We ran r2SCAN on an Al atom occupying a Si lattice site complexed with a C atom occupying a Si lattice site in α-quartz silica (space group #154) (charge 0, C1 symmetry, local vibrational mode: the highest of 2, mainly a stretch of O-C) (remark: its lab check passed, but had no case like this) and found that its harmonic wavenumber is 1635 cm⁻¹, its vibrational frequency in the harmonic approximation with the defect's C labelled as ¹³C rather than ¹²C is 1593 cm⁻¹ and its harmonic vibrational frequency with ¹⁸O substituted for ¹⁶O at an O site 1.24 Å from the defect C atom is 1609 cm⁻¹.